DFT results

compound	symmetry	functional	result
BaCdPuO5	C2/c	r²SCAN+U	Pu spin moment magnitude (with SOC) 1.87 Bohr magnetons
CoNiPt	#44	r2SCAN	Co spin moment magnitude (with SOC) 2.11 Bohr magnetons; Ni spin moment magnitude (with SOC) 0.80 Bohr magnetons; Pt spin moment magnitude (with SOC) 0.37 Bohr magnetons; total spin moment M_spin with spin–orbit coupling (SOC) 3.06 μB per formula unit
CuWO4	P21/c	r²SCAN+U	Cu spin moment magnitude (with SOC) 0.72 Bohr magnetons
TlGdW₂O₈	#164	r2SCAN	Gd spin moment magnitude (with SOC) 6.83 Bohr magnetons; total spin moment M_spin with spin–orbit coupling (SOC) 6.97 μB per formula unit
ZnNi₂TeO₆	#58	r²SCAN+U	Ni spin moment magnitude (with SOC) 1.69 Bohr magnetons
K₂PuO₄	#139	r2SCAN	Pu spin moment magnitude (with SOC) 1.70 Bohr magnetons
Co₃Pt₇	#12	r2SCAN	Co spin moment magnitude (with SOC) 2.24 Bohr magnetons; Pt spin moment magnitude (with SOC) 0.34 Bohr magnetons; total spin moment M_spin with spin–orbit coupling (SOC) 8.64 μB per formula unit
NbNiIrAl	#119	r2SCAN	Nb spin moment magnitude (with SOC) 0.18 Bohr magnetons; Ni spin moment magnitude (with SOC) 0.67 Bohr magnetons; total spin moment M_spin with spin–orbit coupling (SOC) 1.02 μB per formula unit